{"compound": "4H-SiC", "system": "defect pair of a magnesium dopant on a silicon site and an oxygen dopant on a carbon site, 4H polytype, charge +1, spin 1/2, on the hexagonal site of C and the quasi-cubic site of Si, about C1 symmetry, nucleus: Si with 4 C at 1.86 to 1.90 Å, 1.86 Å from the atom with the most spin", "method": "HSE", "remark": "the isotropic part lacks core polarization", "isotropic HFCC of ²⁹Si [MHz]": 26.6, "anisotropic ²⁹Si hyperfine constant b (A∥ = a + 2b) [MHz]": -0.89}
{"compound": "diamond cubic Si", "space_group": "No. 227", "system": "defect pair of tellurium at a substitutional site and tellurium at a substitutional site, charge +1, spin 1/2, about C3v symmetry, nucleus: Si with 4 Si at 2.36 Å, 4.48 Å from the atom with the most spin, mean of 3 alike", "method": "r2SCAN on HSE06 geometries", "remark": "probably depends on the cell's size; the isotropic part lacks core polarization", "isotropic HFCC of ²⁹Si [MHz]": -18.5, "anisotropic ²⁹Si hyperfine constant b (A∥ = a + 2b) [MHz]": 0.13}
{"compound": "β-Si₃N₄", "space_group": "No. 176", "system": "defect pair of a silicon-on-nitrogen antisite defect and a titanium dopant on a silicon site, charge +2, spin 3/2, on the N site with 3 Si at a mean 1.74 Å, about Cs symmetry, nucleus: Si with 4 N at 1.72 to 1.79 Å, 3.5 Å from the atom with the most spin, mean of 2 alike", "method": "r2SCAN on HSE06 geometries", "remark": "the ground state is unsure; the isotropic part lacks core polarization", "isotropic HFCC of ²⁹Si [MHz]": -5.90, "anisotropic ²⁹Si hyperfine constant b (A∥ = a + 2b) [MHz]": -0.49}
{"compound": "C-type Y₂O₃", "system": "defect pair of an aluminum dopant on an yttrium site and a silicon dopant on an yttrium site, charge 0, spin 1/2, on the Y site with 6 O at a mean 2.28 Å and the Y site with 6 O at a mean 2.28 Å, about C1 symmetry, nucleus: Si with 4 O at 1.66 to 1.69 Å, part of the defect, 3.81 Å from the atom with the most spin", "method": "HSE", "remark": "this charge is never the stable one; the isotropic part lacks core polarization", "isotropic HFCC of ²⁹Si [MHz]": -18.4, "anisotropic ²⁹Si hyperfine constant b (A∥ = a + 2b) [MHz]": -0.68}
{"compound": "zinc-blende Si₀.₅Ge₀.₅", "system": "mercury dopant on a silicon site, an ordered alloy, charge 0, spin 1, about C3v symmetry, nucleus: Si with 4 Ge at 2.37 to 2.40 Å, 4.78 Å from the atom with the most spin, mean of 3 alike", "method": "HSE", "remark": "the ground state is unsure; the isotropic part lacks core polarization", "isotropic HFCC of ²⁹Si [MHz]": -2.84, "anisotropic ²⁹Si hyperfine constant b (A∥ = a + 2b) [MHz]": -1.18}
{"compound": "Si₂N₂O", "space_group": "No. 36", "system": "defect pair of an aluminum dopant on a silicon site and a fluorine dopant on an oxygen site, charge -1, spin 1/2, about C1 symmetry, nucleus: Si with 1 O at 1.63 Å and 3 N at 1.71 to 1.73 Å, 3.1 Å from the atom with the most spin", "method": "DD-PBE0 on HSE06 geometries", "remark": "this charge is never the stable one; the isotropic part lacks core polarization", "isotropic HFCC of ²⁹Si [MHz]": -32.8, "anisotropic ²⁹Si hyperfine constant b (A∥ = a + 2b) [MHz]": -2.61}
{"compound": "α-quartz SiO2", "space_group": "P3221", "system": "Al on Si's site next to Ga on Si's site, charge -1, spin 1/2, about C1 symmetry, nucleus: Si with 4 O at 1.58 to 1.62 Å, 3.4 Å from the atom with the most spin", "method": "PBEsol on HSE06 geometries", "remark": "the isotropic part lacks core polarization", "isotropic HFCC of ²⁹Si [MHz]": 2.17, "anisotropic ²⁹Si hyperfine constant b (A∥ = a + 2b) [MHz]": -0.35}